First-principles data

A (20-21) slab of ZrMn2Pd3 (P-3m1, no. 164) was studied in DFT (r2SCAN), where its workfunction equals 4.42 eV.

Within DFT (r2SCAN), a (110) slab of PtHg (P4/n, no. 85) is found to have a workfunction of 4.62 eV.

Within DFT (r2SCAN), a (11-22) slab of Sc2VFe3 (P6_3/mmc, no. 194) is found to have a workfunction of 3.68 eV.

Within DFT (r2SCAN), a (110) slab of SrCr4N4 (I4/m, no. 87) is found to have a workfunction of 1.37 eV.